DFT results

r2SCAN, of the electrons alone gives WO2Cl2 in #42 a Δn of 0.069 and a refr. index of 1.996.

r2SCAN, of the electrons alone, at long wavelengths predicts that ordered W0.5Mo0.5O3 in #146 has a Δn of 0.153 and a refr. index of 2.356.